Rb2Li2PbO4 (C2/m, No. 12), (010) surface plane, d_slab = 3.4 Å
functional: HISS
conduction band minimum below the vacuum level: 1.58 eV

Co8Cu (I4/mmm, No. 139)
functional: GGA-PBEsol
magnetization M: 1.41 μB per atom

Hf2SnGeO8 (Pm), Cl substituting for O (site 5 of 8), 1 in 16
functional: r²SCAN
unit-cell parameter a: 4.843 Å
cell parameter along the b axis: 3.157 Å
c lattice constant: 9.678 Å
average distance from the impurity site to the 3 nearest atoms: 2.488 Å
volumetric strain based on volume per atom: 5.919 %

MnCoAlB2 (Amm2, No. 38), (010) surface plane, d_slab = 10.1 Å
functional: GGA-PBEsol
calculated E_g: 0.00 eV